Simulation summary

crystal; space group; functional; result; experimental value
CrLiO₈W₂; C2/c; r2SCAN+U shifted to the HSE06 gap; "refractive index at 589 nm (along b) 2.22; refractive index at 589 nm (at 30° from c) 2.29; refractive index at 589 nm (at 31° from a) 2.36"; -
CaLi₂O₆Pu; R3̄; r²SCAN; "hole mass (in the ab plane) 4.5 m_e; hole mass (along c) 6.1 m_e"; -
YbMnSi2O7; C2; r2SCAN+U; "site moments (Yb) 0.94 μB; site moments (Mn) 3.36 μB"; -
Co₃Si; Pmmn; r²SCAN; "permittivity at 633 nm (ε1) -8.5; permittivity at 633 nm (ε2) 24"; -
Td-tungsten(IV) telluride; -; r2SCAN+rVV10; formation energy -0.12 eV/atom; formation enthalpy -38 kJ/mol, or -0.131 eV/atom (single crystal, 298.15 K, fluorine combustion calorimetry)
CaFeLaO₆Sb; P1; r2SCAN+U shifted to the HSE06 gap; "theoretical onset above band gap 0.87 eV; onset of direct absorption at 10 per μm 4.85 eV; direct absorption at 589 nm 0.00 per μm; efficiency of an ideal solar cell 0.5 μm thick by direct absorption 0.9 %"; -
Ba₂KN₄Re; P2₁; r²SCAN; "mean Bader basin volume (K) 19.3 Å³; mean Bader basin volume (Ba) 26.2 Å³; mean Bader basin volume (Re) 13.3 Å³; mean Bader basin volume (N) 18.7 Å³"; -
PdPt3Zn7; Cmcm; r²SCAN; "mean Bader charge (Pd) -0.49 e; mean Bader charge (Pt) -0.89 e; mean Bader charge (Zn) 0.45 e"; -
C₁₀H₂₀MnO₁₂; P1̄; r2SCAN+U+rVV10; bulk modulus 25 GPa; -
AgCl₆Pu; R3̄; r2SCAN+U; volume 27.5 Å³/atom; -
Sr₄Te₅Y; I4/m; r2SCAN+rVV10; "plasma frequency 2.41 eV; rms Fermi velocity 5.11 ×10⁵ m/s; resistivity times mean free path 44.7 ×10⁻¹⁶ Ω m²; lowest plasma frequency 2.26 eV; highest plasma frequency 2.68 eV; resistivity times mean free path along best axis 37.5 ×10⁻¹⁶ Ω m²"; -
Al₄La₂Pt₃Ru; P4̄m2; r²SCAN; "electrons per atom (filled shells, Pt 5d) 9.0; band centre from the Fermi level (filled shells, Pt 5d) -3.89 eV; electrons per atom (filled shells, Al 3p) 2.1; band centre from the Fermi level (filled shells, Al 3p) -3.19 eV"; -
Sc3NiAl2C; Fd-3m; r²SCAN; net magnetic moment 0.03 μB/atom; -
C10H5Ag2N3O4; Cc; r2SCAN+rVV10; "electron mass (at 21° from [101]) 1.7 m_e; electron mass (along b) 2.5 m_e; electron mass (at 17° from [10−1]) 14 m_e"; -
S₂SeTl₂; Cmc2₁; r2SCAN+rVV10 shifted to the HSE06 gap; "refractive index at long wavelengths 3.00; electronic permittivity 9.02; refractive index at 589 nm 3.49; birefringence at long wavelengths 0.304; birefringence at 589 nm 0.551; onset of direct absorption at 1 per μm 1.48 eV"; -
CsS₄TlY₂; P6̄m2; r2SCAN+rVV10; "mean Bader charge (Cs) 0.78 e; mean Bader charge (Tl) 0.62 e; mean Bader charge (Y) 2.03 e; mean Bader charge (S) -1.36 e"; -